Simulation summary

Task: estimate the HSE06 result for the (100) surface plane of Ba$_{2}$SrB$_{2}$O$_{6}$ (space group No. 12) (slab thickness = 8.5 Å).
Answer: calculated min. direct gap 4.086 eV